Calculated properties

crystal, symmetry, functional, energy of formation [eV per atom]
Ni₉Ge, P4/mmm, r2SCAN meta-GGA, 0.04
RuY₂O₇, P1̄, r2SCAN+rVV10, -2.23